F on O's site next to F on O's site in HfO2 (Pca21) (charge +1, spin 1/2, on the O site with 3 Hf at a mean 2.10 Å and the O site with 3 Hf at a mean 2.10 Å, about C1 symmetry, nucleus: F with 3 Hf at 2.17 to 2.34 Å, part of the defect, 2.17 Å from the atom with the most spin) was studied in HSE06 (remark: this charge is never the stable one; the electron may be partly the host's own; in a test radical the isotropic part was over 25% off the all-electron value), where its principal ¹⁹F hyperfine value (smallest in size) equals 6.75 MHz, its principal ¹⁹F hyperfine value (middle in size) equals 7.63 MHz, its principal ¹⁹F hyperfine value (largest in size) equals 21.4 MHz and its core-polarization part of the isotropic ¹⁹F hyperfine coupling equals -0.50 MHz.